DFT-LDA run on SrAuP(010) surface in Cmc21, thickness t = 11.5 Å finished: calculated band gap Eg = 0.00 eV
HSE run on Cu7GaAl4 in P-1 finished: calculated band gap Eg = 0.00 eV
HSE run on BaIrP(001) surface in Cmce, thickness t = 7.7 Å finished: calculated band gap Eg = 0.34 eV
GGA-PBEsol run on Sc3Rh4Cu in R-3m, (10-10) surface, 3.8 Å film finished: calculated band gap Eg = 0.00 eV
HSE run on ZrNb2C3 in Immm finished: calculated band gap Eg = 0.00 eV
r²SCAN run on CoIn2, (101) film, roughly 8 angstroms thick finished: calculated band gap Eg = 0.00 eV
r²SCAN run on Ca3RhSn3 in C2/m finished: calculated band gap Eg = 0.00 eV
HSE run on lead cyanamide in Pnma, sheet, N = 2 layers finished: calculated band gap Eg = 2.79 eV
DFT-LDA run on BaSrCdPBi(100) surface in Cmc21, thickness t = 9.2 Å finished: calculated band gap Eg = 0.29 eV
PBEsol+D3(BJ) run on lithium arsenide(0001) surface in P63/mmc, thickness t = 3.9 Å finished: calculated band gap Eg = 1.22 eV
HSE run on Fe5CoNi4, (110) film, about 8 Å thick ({310} on the underlying tetragonal axes), with Pt for the outermost Fe finished: calculated band gap Eg = 0.00 eV
HSE run on HfTiB4 in I-4m2, (100) surface, 6.4 Å film finished: calculated band gap Eg = 0.00 eV
HSE run on W2GeSi3(001) surface in P21/m, thickness t = 7.9 Å finished: calculated band gap Eg = 0.00 eV
TASK run on YAgS2(100) surface in C2, thickness t = 13.3 Å finished: calculated band gap Eg = 2.58 eV
r²SCAN run on CuAu5Sn4 in I4 finished: calculated band gap Eg = 0.00 eV
HSE run on LaZnPS in R-3m finished: calculated band gap Eg = 0.95 eV
HSE06+D3 run on AlInSi2S6 in P312 finished: calculated band gap Eg = 2.74 eV
r2SCAN+SOC run on Hf4Zr4MoW3Ir4 in P-43m finished: calculated band gap Eg = 0.00 eV
DFT-LDA run on Mn2Co4AlSn in C2/m finished: calculated band gap Eg = 0.00 eV
r2SCAN+rVV10 run on Hf6C3N2O in C2/m finished: calculated band gap Eg = 0.00 eV
HSE run on Ti4CoCu3 in I4mm, (100) surface, 6.4 Å film finished: calculated band gap Eg = 0.00 eV
HSE run on YAuSi(11-20) surface in P63mc, thickness t = 4.3 Å finished: calculated band gap Eg = 0.85 eV
HSE12 run on MgFe2(10-10) surface in P63/mmc, thickness t = 8.3 Å finished: calculated band gap Eg = 0.00 eV
r²SCAN run on Zr2Co2Al(010) surface in Immm, thickness t = 13.0 Å finished: calculated band gap Eg = 0.00 eV